HfNbAl$_{4}$ (space group F$\bar{4}$3m); PET-MAD-S 1.6 (machine-learned potential); shear modulus (Hill average) 102.0 GPa; Young's modulus (Hill average) 243.3 GPa; elastic constant C11 273.2 GPa; elastic constant C12 61.24 GPa; elastic constant C44 99.47 GPa; Poisson's ratio (Hill average) 0.193
SrIrSi (space group P4/nmm); MACE-MPA-0 (machine-learned potential) (remark: doubtful: it relaxed to a cell whose proportions differ from the given one's by over 8%); shear modulus (Hill average) 35.13 GPa; Young's modulus (Hill average) 81.21 GPa; elastic constant C11 156.6 GPa; elastic constant C12 41.21 GPa; elastic constant C13 17.96 GPa; elastic constant C33 24.45 GPa
VRuSi (space group I4mm); PET-OMat-S (machine-learned potential); shear modulus (Hill average) 84.80 GPa; Young's modulus (Hill average) 224.3 GPa; elastic constant C11 344.7 GPa; elastic constant C12 140.0 GPa; elastic constant C13 171.4 GPa; elastic constant C33 251.2 GPa
VNIF3 (space group P-1); r2SCAN+D3(BJ); shear modulus (Hill average) 7.52 GPa; Young's modulus (Hill average) 19.54 GPa; Poisson's ratio (Hill average) 0.299
PbAg$_{2}$Se$_{2}$ (space group P$\bar{3}$m1); PET-MAD-S 1.6 (machine-learned potential); shear modulus (Hill average) 15.84 GPa; Young's modulus (Hill average) 43.15 GPa; elastic constant C11 72.99 GPa; elastic constant C12 41.14 GPa; elastic constant C13 42.11 GPa; elastic constant C33 71.87 GPa
Mg$_{3}$AuZn$_{2}$ (space group P4/mmm); PET-MAD-S 1.6 (machine-learned potential); shear modulus (Hill average) 28.81 GPa; Young's modulus (Hill average) 74.80 GPa; elastic constant C11 75.61 GPa; elastic constant C12 57.57 GPa; elastic constant C13 52.57 GPa; elastic constant C33 79.29 GPa
lutetium tantalate (space group Cmc2$_{1}$); SevenNet-l3i5 (machine-learned potential); shear modulus (Hill average) 53.43 GPa; Young's modulus (Hill average) 138.7 GPa; Poisson's ratio (Hill average) 0.298; longitudinal speed of sound in a polycrystal 4.625 km/s; transverse speed of sound in a polycrystal 2.482 km/s; elastic Debye temperature 347.4 K
HfSi$_{2}$C$_{3}$ (space group Pmm2); PET-MAD-S 1.6 (machine-learned potential); shear modulus (Hill average) 92.39 GPa; Young's modulus (Hill average) 238.3 GPa; Poisson's ratio (Hill average) 0.290; longitudinal speed of sound in a polycrystal 7.064 km/s; transverse speed of sound in a polycrystal 3.844 km/s; elastic Debye temperature 557.9 K
MgTiIrIn (space group F$\bar{4}$3m); PET-OMat-S (machine-learned potential); shear modulus (Hill average) 40.10 GPa; Young's modulus (Hill average) 109.3 GPa; elastic constant C11 157.0 GPa; elastic constant C12 121.3 GPa; elastic constant C44 68.33 GPa; Poisson's ratio (Hill average) 0.363
AgCo$_{7}$ (space group P4/mmm); SevenNet-l3i5 (machine-learned potential); shear modulus (Hill average) 67.39 GPa; Young's modulus (Hill average) 178.9 GPa; elastic constant C11 281.4 GPa; elastic constant C12 71.21 GPa; elastic constant C13 160.0 GPa; elastic constant C33 210.4 GPa
InGa$_{3}$As$_{3}$Sb (space group Pm); PET-OMat-S (machine-learned potential); shear modulus (Hill average) 29.78 GPa; Young's modulus (Hill average) 74.75 GPa; Poisson's ratio (Hill average) 0.255; Vickers hardness (empirical estimate) 4.497 GPa; longitudinal speed of sound in a polycrystal 4.181 km/s; transverse speed of sound in a polycrystal 2.398 km/s
YCu3P (space group P4mm); PET-OMat-S (machine-learned potential); shear modulus (Hill average) 51.24 GPa; Young's modulus (Hill average) 132.9 GPa; elastic constant C11 175.3 GPa; elastic constant C12 66.59 GPa; elastic constant C13 86.34 GPa; elastic constant C33 151.4 GPa
YPtAuAg (space group I-4m2); PET-OMat-S (machine-learned potential); shear modulus (Hill average) 33.44 GPa; Young's modulus (Hill average) 91.54 GPa; elastic constant C11 139.6 GPa; elastic constant C12 91.59 GPa; elastic constant C13 104.9 GPa; elastic constant C33 183.0 GPa
CoSnCl$_{6}$ (space group R$\bar{3}$); r²SCAN; shear modulus (Hill average) 22.63 GPa; Young's modulus (Hill average) 55.24 GPa; elastic constant C11 54.07 GPa; elastic constant C12 12.01 GPa; elastic constant C13 24.08 GPa; elastic constant C33 78.02 GPa
BaCa$_{2}$Mg (space group Fm$\bar{3}$m); PET-OMat-S (machine-learned potential); shear modulus (Hill average) 7.25 GPa; Young's modulus (Hill average) 19.22 GPa; elastic constant C11 22.13 GPa; elastic constant C12 16.34 GPa; elastic constant C44 13.17 GPa; Poisson's ratio (Hill average) 0.325
TiWCu (space group I4mm); SevenNet-l3i5 (machine-learned potential) (remark: doubtful: it relaxed to a cell whose proportions differ from the given one's by over 8%); shear modulus (Hill average) 42.89 GPa; Young's modulus (Hill average) 115.1 GPa; elastic constant C11 144.4 GPa; elastic constant C12 108.9 GPa; elastic constant C13 109.7 GPa; elastic constant C33 150.3 GPa
Ga$_{2}$AlB$_{2}$P$_{5}$ (space group R3m); PBEsol; shear modulus (Hill average) 65.24 GPa; Young's modulus (Hill average) 162.0 GPa; elastic constant C11 188.8 GPa; elastic constant C12 53.17 GPa; elastic constant C13 52.10 GPa
MgZrIrAl (space group F$\bar{4}$3m); PET-OMAD-S (machine-learned potential); shear modulus (Hill average) 47.40 GPa; Young's modulus (Hill average) 127.7 GPa; elastic constant C11 166.5 GPa; elastic constant C12 125.1 GPa; elastic constant C44 81.76 GPa; Poisson's ratio (Hill average) 0.347
Cu$_{2}$InGaS$_{4}$ (space group I$\bar{4}$); PBEsol; shear modulus (Hill average) 31.34 GPa; Young's modulus (Hill average) 83.32 GPa; highest zone-centre vibration of the computed cell 338.4 cm⁻¹; energy of mixing from CuInS2 and CuGaS2 in the I-42d structure 3.881 meV/atom; Poisson's ratio (Hill average) 0.329; longitudinal speed of sound in a polycrystal 5.128 km/s
Ti$_{2}$V$_{2}$CN$_{3}$ (space group Imm2); PET-OMat-S (machine-learned potential); shear modulus (Hill average) 166.4 GPa; Young's modulus (Hill average) 415.5 GPa; Poisson's ratio (Hill average) 0.248; longitudinal speed of sound in a polycrystal 9.424 km/s; transverse speed of sound in a polycrystal 5.452 km/s; elastic Debye temperature 855.8 K
Ga$_{2}$Al$_{3}$As$_{4}$Sb (space group R3m); PBEsol; shear modulus (Hill average) 37.49 GPa; Young's modulus (Hill average) 94.48 GPa; elastic constant C11 121.8 GPa; elastic constant C12 39.64 GPa; elastic constant C13 33.79 GPa
ZrTaO4F (space group P2221); PBEsol; shear modulus (Hill average) 70.12 GPa; Young's modulus (Hill average) 184.3 GPa; highest zone-centre vibration of the computed cell 904.1 cm⁻¹; Poisson's ratio (Hill average) 0.314; longitudinal speed of sound in a polycrystal 6.355 km/s; transverse speed of sound in a polycrystal 3.308 km/s
Cs$_{3}$NaAuI$_{2}$Cl (space group Pm); PBEsol; shear modulus (Hill average) 3.16 GPa; Young's modulus (Hill average) 8.14 GPa; Poisson's ratio (Hill average) 0.288; longitudinal speed of sound in a polycrystal 1.609 km/s; transverse speed of sound in a polycrystal 0.879 km/s
AgZn$_{2}$Ga (space group R3m); PET-MAD-S 1.6 (machine-learned potential); shear modulus (Hill average) 19.34 GPa; Young's modulus (Hill average) 53.71 GPa; elastic constant C11 96.32 GPa; elastic constant C12 66.65 GPa; elastic constant C13 66.69 GPa; elastic constant C33 144.8 GPa
Nb$_{3}$Ge$_{5}$As (space group C2); PET-MAD-S 1.6 (machine-learned potential); shear modulus (Hill average) 109.3 GPa; Young's modulus (Hill average) 258.5 GPa; Poisson's ratio (Hill average) 0.183; longitudinal speed of sound in a polycrystal 5.876 km/s; transverse speed of sound in a polycrystal 3.662 km/s; elastic Debye temperature 474.5 K
ZrRuRh2B (space group P4/mmm); MACE-MPA-0 (machine-learned potential); shear modulus (Hill average) 102.3 GPa; Young's modulus (Hill average) 267.3 GPa; elastic constant C11 419.7 GPa; elastic constant C12 129.1 GPa; elastic constant C13 138.6 GPa; elastic constant C33 420.4 GPa
LiCu2SbS4 (space group I-42m); SevenNet-0 (machine-learned potential); shear modulus (Hill average) 14.67 GPa; Young's modulus (Hill average) 39.99 GPa; elastic constant C11 60.03 GPa; elastic constant C12 41.35 GPa; elastic constant C13 42.78 GPa; elastic constant C33 63.40 GPa
SrCrF$_{6}$ (space group R$\bar{3}$); PET-OMat-S (machine-learned potential) (remark: doubtful: it relaxed to a cell whose proportions differ from the given one's by over 8%); shear modulus (Hill average) 15.45 GPa; Young's modulus (Hill average) 35.67 GPa; elastic constant C11 34.59 GPa; elastic constant C12 0.75 GPa; elastic constant C13 13.09 GPa; elastic constant C33 35.00 GPa
CaCu$_{2}$GeSi (space group I4mm); MACE-MPA-0 (machine-learned potential); shear modulus (Hill average) 44.63 GPa; Young's modulus (Hill average) 114.1 GPa; elastic constant C11 149.5 GPa; elastic constant C12 26.35 GPa; elastic constant C13 68.11 GPa; elastic constant C33 159.5 GPa
MgHfF$_{6}$ (space group Fm$\bar{3}$m); PBEsol; shear modulus (Hill average) 38.27 GPa; Young's modulus (Hill average) 98.80 GPa; elastic constant C11 192.8 GPa; elastic constant C12 21.59 GPa; elastic constant C44 20.80 GPa
BaPbC$_{4}$N$_{4}$S$_{4}$ (space group C2); PET-OMAD-S (machine-learned potential); shear modulus (Hill average) 11.82 GPa; Young's modulus (Hill average) 29.99 GPa; highest zone-centre vibration of the computed cell 2040 cm⁻¹; energy of mixing from PbC2N2S2 and BaC2N2S2 in the C2/c structure 4.580 meV/atom; Poisson's ratio (Hill average) 0.269; longitudinal speed of sound in a polycrystal 3.296 km/s
Cd$_{4}$Hg$_{2}$STe$_{5}$ (space group P3m1); PET-OMAD-S (machine-learned potential); shear modulus (Hill average) 12.73 GPa; Young's modulus (Hill average) 34.61 GPa; elastic constant C11 61.90 GPa; elastic constant C12 31.28 GPa; elastic constant C13 29.17 GPa; elastic constant C33 67.62 GPa